DFT results

[r2SCAN+rVV10] NbRh [#51], In_Rh defect (site 1 of 2), 1 out of 12: electronic density of states near the Fermi level (within about 0.4 eV) = 0.801 states/eV per atom